First-principles data

According to GGA-PBEsol, PdPtSe4 in P21/c, monoclinic ((1,1) superlattice) has a mean separation ⟨d⟩ between palladium and its 6 closest neighbors of 2.556 Å and a mean separation ⟨d⟩ between platinum and its 6 closest neighbors of 2.535 Å.